When interstitial H in Ti2SiC (P63/mmc) is calculated with r2SCAN, the binding energy of a single interstitial H atom is -0.32 eV, the V(host + one H atom) − V(host) is 1.3 Å³ and the M_tot(host cell + one H atom) − M_tot(host cell) is 0.00 μ_B.
When a neutral Ag vacancy in Ag3BiSe3 (P-31m) is calculated with r²SCAN+rVV10, the vacancy-induced change in total magnetic moment is 0.00 μ_B.
We ran r2SCAN on monoclinic Nb₃NiSi₃ (C2/m, monoclinic) and found that its Wulff shape elongation is 1.05, its equilibrium morphology flatness is 1.04, its largest {hkl} Wulff area fraction is 16 %, its average surface energy of the equilibrium crystal shape is 2.065 J m-2, its formation energy of a 5-nanometer particle is -0.453 eV atom⁻¹ and its sphericity (Wulff construction) is 0.94.
When orthorhombic ordered Ba₀.₅Sr₀.₅I₂ (Imma, orthorhombic) is calculated with r²SCAN+rVV10, the enthalpy of formation is -1.95 eV atom⁻¹.
We ran r2SCAN on orthorhombic Ti₂NiB₂ (Cmmm, orthorhombic) and found that its shear modulus is 151 GPa and its elastic modulus is 366 GPa.
When CaNiAl4 (Cmcm) is calculated with r2SCAN, the volume is 17.4 Å^3/atom.
When tetragonal Ba₂AuScO₄ (P4/mmm, tetragonal) is calculated with r2SCAN, the Wulff shape elongation is 1.35, the equilibrium morphology flatness is 1, the largest {hkl} Wulff area fraction is 55 %, the average surface energy of the equilibrium crystal shape is 0.92 J m-2, the formation energy of a 5-nanometer particle is -2.632 eV atom⁻¹ and the sphericity (Wulff construction) is 0.92.
When orthorhombic Sc₇Ga₂Te₂ (Imm2, orthorhombic) is calculated with r2SCAN, the volume is 22.8 Å^3/atom.
We ran r2SCAN on CaF2 (Fm-3m) and found that its D_calc is 3.23 g/cc, its E_hull (compound itself excluded from the hull) is -1358 meV per atom and its cohesive energy per atom is 5.51 eV atom⁻¹. As measured, it has a density of 3.18 g/cm³ (natural) and a cohesive energy of 1548 kJ/mol.
We ran r²SCAN+U on V3MoO6 (R3) and found that its enthalpy of formation is -2.35 eV atom⁻¹.
When Cs2V5O13 (I4mm) is calculated with r²SCAN+U+rVV10, the enthalpy of formation is -2.39 eV atom⁻¹.
When hexagonal NdMgHg (P6̄2m, hexagonal) is calculated with r2SCAN (remark: 4f moments left out), the magnetic moment per atom is 0.00 Bohr magnetons per atom.
We ran RPBE on a (110)-oriented tetragonal FeCo₃Al₂ surface (P4/mmm, tetragonal) and found that its H adsorption energy (RPBE) is -0.50 eV, its CH₃ adsorption energy using the revised PBE functional of Hammer, Hansen and Nørskov is 0.68 eV and its E_ads(H) − E_ads(CH₃) (RPBE) is -1.18 eV.
We ran r2SCAN on a (102)-oriented orthorhombic Y₂Cu₃Si surface (Pmm2, orthorhombic) (remark: on the Cu side of (102), next to Y) and found that its activation barrier Ea for H₂(ads) dissociation calculated with the r2SCAN functional is 0.11 eV and its r2SCAN saddle-point energy for H₂ dissociation is -0.05 eV.
We ran the study of a defect (r²SCAN, against HSE06's band edges) on interstitial Ni in Cd2GeSiP4 (I-4) and found that its ΔHf of the defect at EF = E_VBM + Eg/2 in its most favorable growth limit is 1.54 eV and its ΔEf of the interstitial (EF at mid-gap, μ of the pure element) is 0.90 eV.
When orthorhombic Tb₂AlTe (Cmcm, orthorhombic) is calculated with r2SCAN, the volume is 27.4 Å^3/atom.
We ran r2SCAN on interstitial Zn in ScTaN2 (P63/mmc) (remark: with one N atom pushed out of its site, with the framework broken) and found that its binding energy of a single interstitial Zn atom is -9.92 eV.
We ran HSE06 on monoclinic Mg₂BN₂Br (C2/c, monoclinic) and found that its calculated band-gap energy is 4.64 eV.
When orthorhombic InS (Pnnm, orthorhombic) is calculated with G0W0 from r²SCAN, the one-shot GW band gap is 1.67 eV. Experiment gives it a band gap of 2.07 eV (β, orthorhombic, indirect).
When La5O2NS4 (C2/m) is calculated with HSE06, the volume is 22.0 Å^3/atom.
When the (102) surface of FeB-type HfB (Pnma) is calculated with r2SCAN (remark: on the B side of (102), next to Hf), the final-state energy for CH₄ dissociation onto adjacent sites (r2SCAN) is -1.67 eV.
When a neutral missing cobalt atom (v_{Co}) in cubic TiFeCoGe (F4̄3m, cubic) (under cobalt-rich conditions) is calculated with r2SCAN, the formation energy is 0.63 eV.
When a (101̄2)-oriented trigonal SrAl₂Ge₂ surface (P3̄m1, trigonal) is calculated with r2SCAN, the γ_surf is 0.80 J m-2.
When a (131)-oriented monoclinic Ba₃Zn₂Al surface (C2/c, monoclinic) is calculated with r2SCAN, the γ_surf is 0.51 J m-2.
When CaSc2Te4 (C2/m) is calculated with r²SCAN+rVV10, the enthalpy of formation is -1.56 eV atom⁻¹.
We ran r2SCAN on a (101̄2)-oriented trigonal Mg₂ZrIr₃ surface (P3̄m1, trigonal) and found that its work function Φ is 4.44 eV.
We ran r²SCAN+rVV10 on a (0001)-oriented rhombohedral Ca₃Pt₈Hg surface (R3m, rhombohedral) and found that its γ_surf is 1.54 J m-2.
When the (011) surface of PbNi4O8 (P-1) is calculated with r2SCAN, the γ_surf is 0.64 J m-2.
When tetragonal NbGeSb (P4/nmm, tetragonal) is calculated with r2SCAN, the D_calc is 8.31 g/cc, the E_hull (compound itself excluded from the hull) is -47 meV per atom, the cohesive energy per atom is 4.66 eV atom⁻¹ and the total DOS at the Fermi energy is 0.23 per eV per atom.
When cubic ordered Ba₀.₂₅Sr₀.₇₅O (Pm3̄m, cubic) is calculated with HSE06, the calculated Eg^dir is 3.93 eV.
We ran r2SCAN on tetragonal Cu₁₅AgAl₄ (P4/mmm, tetragonal) and found that its bulk modulus K is 150 GPa.
When cubic In₂Ti₂O₇ (Fd3̄m, cubic) is calculated with HSE06, the calculated Eg^dir is 2.28 eV, the D_calc is 5.96 g/cc and the E_hull (compound itself excluded from the hull) is 126 meV per atom.